According to PET-MAD-S 1.6 (machine-learned potential), Li3AgGa2Al3 [P-62m] has a V/N of 16.0 Å³ per atom.
At the r²SCAN level, zinc incorporated on the silicon sublattice in ZrNi2Si2 [I4/mmm] (1 in 10) shows an a-axis lattice constant of 3.758 Å, a c of 9.668 Å, an average bond length at the dopant site (5 nearest neighbors) of 2.341 Å and a volumetric strain based on volume per atom of 0.684 %.
At the HSE level, Cl substituting for P in V3P [Pm-3n] (1 in 8) shows an energy of substitution of 4.57 eV.
At the r²SCAN level, Ta2Mo2CN(11-20) [P-3m1] (9.3 Å film) shows an average DOS within approximately ±0.2 eV of the Fermi level of 0.558 states/eV per atom.
According to GGA-PBEsol, the neutral indium vacancy (site 3 of 3) in Ca2RhIn8 [P4/mmm] (33-atom cell, from the pure elements) (remark: doubtful) has a formation enthalpy of 1.24 eV.
According to HSE, Rh2In5(100) [C2/m] (13.2 Å film) (remark: doubtful: it includes the strain energy of another functional's geometry) has a surface energy of 1.05 J m-2.
According to vdW-DF2, Mg2CdHg5S8 [I-42m] (remark: doubtful: the gap is so narrow that the bands may be crossed or inverted) has a calculated band gap of 0.12 eV.
At the DFT-LDA level, a neutral Zr vacancy in Sc2ZrAlC [P4/mmm] (30-atom cell) shows an average DOS within approximately ±0.4 eV of the Fermi level of 0.433 states/eV per atom.
According to r²SCAN, phosphorus incorporated on the nitrogen sublattice (site 1 of 2) in Sc5N4 [R-3m] (6.25% P) has an a-axis lattice constant of 3.241 Å, a c of 39.63 Å, an average bond length at the dopant site (6 nearest neighbors) of 2.426 Å and a volumetric strain based on volume per atom of 3.235 %.
According to PET-OMat-S (machine-learned potential), Zr6C3N [C2] has an incompressibility of 157 GPa.
At the mTASK level, a (001)-oriented surface of MgTiO3 (magnesium titanate) [P-1] (10.1 Å film) shows an E_vac − E_VBM of 7.12 eV.
At the optB88-vdW level, In3Al3P2As4 [C222] (remark: doubtful: it includes the strain energy of another functional's geometry) shows a heat of formation of -0.41 eV atom⁻¹.
According to DFT-LDA, the (010) surface of SnGeBi2Se5 [Cm] (5.8 Å film) (remark: doubtful: it includes the strain energy of another functional's geometry) has a surface energy of 0.20 J m-2.
At the HSE level, Ga3SiSn4Bi4 [Cm] shows a calculated band gap of 0.00 eV.
According to r²SCAN, a neutral Cu-on-Sc antisite (next to 3 Cu, 4 Ni and 1 Pd) in Sc4PdNi2Cu [R-3m] (32-atom cell, from the pure elements) has a formation enthalpy of 1.32 eV.
At the rev-vdW-DF2 level, a sheet of MnIrCl6 [C2] (1 layer) shows a max. atomic spin moment ms of 3.740 μ_B.
At the mBEEF level, MgScNi(001) [Cmcm] (9.4 Å film) shows an average DOS within approximately ±0.2 eV of the Fermi level of 0.803 states/eV per atom.
According to HSEsol, the (11-20) surface of Ca4MgTe5 [R-3m] (4.4 Å film) has a calculated Eg (direct) of 2.850 eV.
At the GGA-PBEsol level, K2NaIrH6 [Fm-3m] shows a V/N of 12.8 Å³ per atom.
At the HISS level, the (11-20) surface of AlBiS2 [R-3m] (5.2 Å film) shows an E_vac − E_VBM of 5.27 eV.
At the r²SCAN level, the neutral nitrogen vacancy (next to 2 Al and 2 In) in In3AlN4 [Amm2] (32-atom cell) shows a calculated largest eigenvalue gap in the neighborhood of the Fermi level of 1.184 eV and a calculated energy separation between the highest filled and lowest empty states of 0.000 eV.
At the HSE12 level, Nb4Mo3Cr(110) [P4/mmm] (9.0 Å film) (remark: doubtful) shows an average DOS within approximately ±0.2 eV of the Fermi level of 0.598 states/eV per atom.
At the r²SCAN level, Ir substituting for Co (site 3 of 4) in Co8Ge3Si5 [R3] (1 in 16) shows an a-axis lattice constant of 6.340 Å, a c of 15.53 Å, an average bond length at the dopant site (13 nearest neighbors) of 2.618 Å and a volumetric strain based on volume per atom of 1.823 %.
According to SCAN+rVV10, La2ZrTiSi2 [P-4m2] has a V/N of 23.6 Å³ per atom.
At the r²SCAN level, Ti2Ni2Zn3 [R-3m] shows an a-axis lattice constant of 4.227 Å and a c of 18.67 Å.
At the r²SCAN-L level, the (001) surface of VP4 [C2/m] (4.9 Å film) shows an average DOS within approximately ±0.2 eV of the Fermi level of 0.821 states/eV per atom.
According to DD-r²SCANH, Zr substituting for Bi in tetragonal zircon BiVO4 [I41/amd] (1 in 6) has a calculated largest eigenvalue gap in the neighborhood of the Fermi level of 2.804 eV, a calculated energy separation between the highest filled and lowest empty states of 0.699 eV, a net spin magnetisation per cell of 1 μ_B and a max. atomic spin moment ms of 0.418 μ_B.
According to r²SCAN, AuPS2 [Pm] has a calculated Eg (direct) of 1.046 eV.
According to GAM, SrRh2Zn [R-3m] has an average DOS within approximately ±0.2 eV of the Fermi level of 0.800 states/eV per atom and an average Fermi velocity of 1.979 10⁵ m/s.
At the r²SCAN+rVV10 level, a neutral P vacancy (site 1 of 3) in In2Ga3P5 [C2] (30-atom cell, from the pure elements) shows a formation enthalpy of 3.27 eV.
At the WC level, Ta3NbB4 [Pm-3m] shows an average DOS within approximately ±0.4 eV of the Fermi level of 0.210 states/eV per atom.
At the HSE level, SnSi3Se8 [C2] shows a mean interatomic distance between silicon and its 4 nearest neighbouring atoms of 2.285 Å.